{"compound": "MnPd2F6", "space_group": "P-31m", "method": "PBE0", "computed band gap [eV]": 3.59}
{"compound": "rhombohedral Cs₄Sb₂Sr", "space_group": "R3̄m", "method": "GGA-PBE", "computed band gap [eV]": 0.00}
{"compound": "tetragonal Br₂Pt₂Se", "space_group": "I4̄m2", "method": "HSE", "computed band gap [eV]": 1.92}
{"compound": "hexagonal GeLiP", "space_group": "P6₃mc", "method": "rev-vdW-DF2", "computed band gap [eV]": 0.20}